Computed values

Formula	Case	Method	Remark	Result
polar orthorhombic (Pca21) Hf0.5Zr0.5O2 with Gd on 6.25% of the cation sites and compensating vacancies on 1.56% of the O sites	polar-phase (001) in-plane lattice, ε∥ = -2%, this phase in its lowest-energy epitaxial orientation, single quasirandom Hf15Zr15Gd2O63 supercell	r²SCAN+rVV10	-	mean Bader charge of Gd 2.19 e; mean Bader charge of Hf 2.73 e; mean Bader charge of Zr 2.68 e; mean Bader charge of O -1.36 e
Gd:ZrO2 in the antipolar Pbca phase, 6.25 cation% Gd, with compensating V_O on 1.56% of O sites	polar-phase (111) in-plane lattice, ε∥ = -1%, this phase in its lowest-energy epitaxial orientation, single quasirandom Zr30Gd2O63 supercell	r²SCAN+rVV10	-	mean Bader charge of Gd 2.19 e; mean Bader charge of Zr 2.68 e; mean Bader charge of O -1.35 e
Gd:Hf0.5Zr0.5O2 in the antipolar Pbca phase, 18.8 cation% Gd, with compensating V_O on 4.69% of O sites	σ = 0, single SQS configuration, Hf13Zr13Gd6O61	r²SCAN+rVV10	the antipolar phase is strongly distorted; a more distorted form of the stress-free antipolar phase is lower	mean Bader charge of Gd 2.21 e; mean Bader charge of Hf 2.72 e; mean Bader charge of Zr 2.68 e; mean Bader charge of O -1.37 e
HfO2:Gd (6.25 cat%) in the monoclinic P21/c phase with compensating V_O on 1.56% of sites	polar-phase (111) in-plane lattice, ε∥ = 0%, this phase in its lowest-energy epitaxial orientation, single quasirandom Hf30Gd2O63 supercell	r²SCAN+rVV10	the monoclinic phase is strongly distorted	mean Bader charge of Gd 2.22 e; mean Bader charge of Hf 2.73 e; mean Bader charge of O -1.37 e